orthorhombic Y₂AlSe [#63] by DFT-r2SCAN -> theoretical density 4.78 g/cm³, energy relative to competing phases -39 meV atom⁻¹, cohesive energy 4.89 eV per atom, electronic density of states at the Fermi level N(EF) 0.42 per eV per atom